DFT results

compound  space group  case  functional  result
VSe  #63  Mo dopant on a vanadium site, site fraction 1/16  r2SCAN  lattice constant a 3.840 Å; cell parameter along the b axis 6.359 Å; lattice parameter c 6.037 Å; avg. dopant–NN distance (6 neighbors) 2.647 Å; relative change in volume per atom -0.242 %
KCN  #9  (010) surface, 10.9 Å thin film  HSE06  calculated band-gap energy 6.5 eV
Ga7P2Sb5  #8  Zn dopant on a Ga site (site 1 of 7), site fraction 1/21  r2SCAN  lattice constant a 7.260 Å; cell parameter along the b axis 4.194 Å; lattice parameter c 24.23 Å; avg. dopant–NN distance (4 neighbors) 2.525 Å; relative change in volume per atom -0.388 %
Al2CaO4  #11  H dopant on an O site (site 3 of 4), site fraction 1/16  r2SCAN  substitution energy E_sub 7.7 eV
SnTe3  #123  As dopant on a Sn site, site fraction 1/8  HSE06  near-Fermi-level density of states (DOS, window half-width ≈ 0.4 eV) 0.388 states/eV per atom
Cu5AgPt4  -  thin (101)-oriented layer, ~8 Å thick ({501} of the parent tetragonal lattice), outermost Cu replaced by Ru  PBEsol  workfunction 5.0 eV
Sn3VSSe7  #8  2D slab, 2L  rVV10  net magnetization 0.0 μB/atom
ZrP2O6F2  #164  2D slab, 2L  r²SCAN+D3(BJ)  cleavage energy Ecl 0.3 J/m2